DFT (r2SCAN) predicts that lithium scandium diphosphate (space group P2_1, No. 4) (remark: without LO-TO splitting) has a highest Γ-point phonon frequency of 1216 cm^-1.
DFT (r2SCAN) gives MoMg3N4 (space group Pmn2_1, No. 31) a binding energy Eb of the Frohlich hole polaron of 165 meV and a large-polaron binding energy for electrons of 201 meV.
DFT (r2SCAN) predicts that Ta4Ag2O11 (space group R-3c, No. 167) has a band center of the strongest IR absorption of 304 cm^-1, an intensity of the strongest infrared line of 4047 km/mol, a total intensity of the IR-active modes of 27699 km/mol and a wavenumber of the highest-lying longitudinal polar phonon of 890 cm^-1.
r2SCAN with spin–orbit coupling gives free holes in antiperovskite PbSr3O (space group Pm-3m, No. 221) (remark: The undoped crystal's own electrons and holes change the coefficient by 10 μV/K or more up to 10¹⁹ per cm³ at 300 K, up to 10¹⁹ at 600 K and up to 10²⁰ at 900 K, and the second set's often at heavier doping and lower temperature too. Those values hang on the gap, and on giving electrons and holes the same relaxation time. r2SCAN usually makes a gap too narrow. HSE06 gives these bands a gap of 0.02 eV) a thermopower at 600 K for a doping level of 1e+18 cm⁻³ of 36 μV/K, a thermopower at 600 K for a doping level of 1e+19 cm⁻³ of 86 μV/K and a thermopower at 600 K for a doping level of 1e+20 cm⁻³ of 81 μV/K.
DFT (r2SCAN) gives strontium metaniobate (space group C2/m, No. 12) (at 300 K) a frequency below which phonons contribute 50% of κL of 63 cm^-1 and a frequency below which phonons contribute 90% of κL of 319 cm^-1.
DFT (r2SCAN) gives antiperovskite InCo3N a Raman scattering efficiency S of the strongest mode of 0 ×10⁻⁹ per cm per sr and a Raman scattering efficiency integrated over the whole spectrum of 0 ×10⁻⁹ per cm per sr.
HSE06 with spin–orbit coupling predicts that Zr3HfS8 (space group R-3m, No. 166) has a Sa (undoped, 900 K) of -446 μV/K and a thermoelectric power of the undoped crystal parallel to the c axis at 900 K of 275 μV/K.
r2SCAN+U gives VBaOF4 (space group Fdd2, No. 43) a specific heat capacity at constant volume cV (T = 298 K) of 0.517 J/(g K).